Formula & Case & Method & Remark & Quadrupole coupling C_Q of ⁷¹Ga [MHz] \\
\hline
melt-quenched amorphous InGaZnO4 (quench rate 270 K/ps) & Ga atom (bonded to 4 O at 1.83 to 1.89 Å) (the higher in coupling of 2 such), defect-free, quenched sample 4 & HSE06 on r2SCAN geometries & such values missed their lab check; a learned potential made the glass & 14.2 \\